DFT results

## Co1 Cr1 V4(110) (P4/mmm, No. 123), film 4.1 angstroms in thickness
DFT-HSE06 results
near-Fermi-level density of states (DOS, window half-width ≈ 0.2 eV): 0.999 states/eV per atom

## Cs2 H1 Sb1 Sn1 (P-1, No. 2), neutral Cs vacancy (VCs) (15-fold site), 30 atoms per supercell, pure elements as reference
DFT-PBEsol results
defect formation enthalpy ΔH_f: 1.7 eV

## Ge1 Ta1(001) (P213, No. 198), film 10.2 angstroms in thickness
DFT-HSE06 results
calculated E_g: 0.0 eV

## Ir1 Rh6 Zn1 (P4/mmm, No. 123), neutral Zn vacancy (VZn), periodic cell with 32 atoms
OFR2 results
near-Fermi-level density of states (DOS, window half-width ≈ 0.4 eV): 1.145 states/eV per atom

## Cu3 Fe1 Ni2 Pd1 (P1, No. 1)
DFT-PBEsol results
net spin moment: 0.5 μB/atom

## Al1 Co2 Mo1(110) (P4/mmm, No. 123), film 3.8 angstroms in thickness
DFT (LDA) results
near-Fermi-level density of states (DOS, window half-width ≈ 0.2 eV): 1.182 states/eV per atom

## ordered Mg0.5Cd0.5Te(110) (Pmc21, No. 26), film 7.9 angstroms in thickness
DFT-r2SCAN results
IP: 5.8 eV

## Cu1 In2 Mn1 (P4/mmm, No. 123)
AM05 results
near-Fermi-level density of states (DOS, window half-width ≈ 0.4 eV): 0.451 states/eV per atom
near-E_F spin polarization: -32.47 %
largest single-site spin moment (m_max): 3.003 Bohr magnetons
MnIn–CuIn mixing energy (P4/mmm endmembers as reference): -34.91 meV per atom

## In1 Sc1 Zr1 (P63/mmc, No. 194)
DFT-HSE06 results
calculated E_g: 0.0 eV

## H1 O1 S1 Y1(010) (P21/m, No. 11), film 9.7 angstroms in thickness
DFT (LDA) results
calculated smallest direct gap: 2.856 eV

## Sr2CrN3 (P-1), (001) surface, 6.0 Å film
HISS results
calculated E_g: 2.9 eV

## Na2PtSe2 (Cmc21), (100) surface, 7.4 Å film
rev-vdW-DF2 results
calculated E_g: 0.7 eV

## 1T-platinum(IV) sulfide, Bi replacing S (BiS), substituted fraction x = 1/18
HSE06+D3(BJ) results
remark: doubtful
net spin magnetic moment per cell: 0.000 Bohr magnetons
largest single-site spin moment (m_max): 0.000 Bohr magnetons

## Au1 Bi1 Cs2 (Cmcm, No. 63)
TPSSh results
calculated maximum gap around the Fermi energy: 1.691 eV
calculated electronic gap between occupied and empty levels: 1.691 eV

## Cu1 Pd3 Pt2(110) (P4/mmm, No. 123), film 3.9 angstroms in thickness
HSEsol results
remark: doubtful: it includes the strain energy of another functional's geometry
surface energy per unit area: 2.0 J m⁻²

## Cu3 La2 Ni4 Pd3 (Cmmm, No. 65)
DFT-r2SCAN results
volumetric mass density: 8.982 g/cm³
avg. NN distance r_NN: 2.582 angstrom
lattice parameter a: 5.184 angstrom
b lattice parameter: 8.843 angstrom
c-axis lattice parameter: 8.247 angstrom
average nearest-neighbor distance around Pd (CN = 8): 2.563 angstrom

## Al2 Pd1 (Fm-3m, No. 225), Co replacing Pd (CoPd), substituted fraction x = 1/8
DFT-PBEsol results
remark: doubtful
substitution energy: 0.9 eV

## spinel Mg2VO4, Nb replacing vanadium (Nb_V), substituted fraction x = 1/4
DFT-PBEsol results
near-Fermi-level density of states (DOS, window half-width ≈ 0.4 eV): 0.296 states/eV per atom
near-E_F spin polarization: 96.73 %
net spin magnetic moment per cell: 4 Bohr magnetons
largest single-site spin moment (m_max): 1.053 Bohr magnetons

## Br6 Cs2 Ta1(110) (Fm-3m, No. 225), film 15.1 angstroms in thickness
r2SCAN+SOC results
workfunction: 3.8 eV

## N1 Sc6 Sn2(111) (Fm-3m, No. 225), film 20.5 angstroms in thickness
DFT-r2SCAN results
avg. NN distance r_NN: 2.413 angstrom
height difference between the highest and lowest nuclei in the film: 18.19 angstrom
minimum nearest-neighbour distance: 2.190 angstrom

## La2AgSi3 (Fmmm), Lu substituting for La (next to 4 Ag and 8 Si), 1 in 8
optB88-vdW results
remark: doubtful: it includes the strain energy of another functional's geometry
substitution energy: 0.9 eV

## Co1 Ni6 Pt1 (P4/mmm, No. 123), neutral Pt vacancy (VPt), 32 atoms per supercell, pure elements as reference
SOGGA results
remark: doubtful: it includes the strain energy of another functional's geometry
defect formation enthalpy ΔH_f: 2.1 eV

## lanthanum scandate(11-20) (P-6m2, No. 187), film 8.9 angstroms in thickness
DFT-HSE06 results
IP: 5.6 eV

## wolframite-type scandium tantalate, Hf replacing Ta (HfTa), 12.5% Hf doping
DFT-PBEsol results
net spin magnetic moment per cell: 0.923 Bohr magnetons
largest single-site spin moment (m_max): 0.084 Bohr magnetons